Simulation summary

compound & case & method & remark & quadrupole coupling C_Q of ⁷¹Ga [MHz] & field-gradient asymmetry η \\
\hline
low-density a-InGaZnO$_4$ model with ρ = 5.24 g·cm⁻³ & Ga atom (bonded to 4 O; 2.76 Å from the defect) at interstitial H (charge -1; as H on metal; nearest metals In at 1.8 Å, In at 1.9 Å, Zn at 2.6 Å, Ga at 2.8 Å and In at 3.4 Å) & r²SCAN & such values missed their lab check; a learned potential made the glass; usually not the lowest form at this charge; includes a lasting rearrangement of the glass; the sign means little, as η is near 1 & 15.3 & 0.91 \\